DFT results

ordered Zn0.5Hg0.5Se0.5S0.25Te0.25 (Pm) by PBE0 → excess enthalpy over a mechanical mixture of Pm Hg4Se2STe and Pm Zn4Se2STe 5.768 meV atom⁻¹